[LDA] RuNb₃ (#12): mean density of states in a window of roughly ±0.4 eV centred on E_F = 0.634 states/eV per atom
[vdW-DF3-opt1] TiZrPSe₂ (#10): mean density of states in a window of roughly ±0.4 eV centred on E_F = 0.390 states/eV per atom, energy of mixing ΔE_mix (reference states: Ti₂PSe₂ and Zr₂PSe₂, both in space group R-3m) = 26.99 meV/atom
[r2SCAN+rVV10] CoW₃ (#223): mean density of states in a window of roughly ±0.4 eV centred on E_F = 0.753 states/eV per atom, spin polarization near the Fermi level = -20.63 %, largest single-site spin moment (m_max) = 1.664 μ_B
[r²SCAN] TiSi₂ (#11): mean density of states in a window of roughly ±0.4 eV centred on E_F = 0.264 states/eV per atom, highest Γ-point phonon frequency of the simulation cell = 473.9 cm-1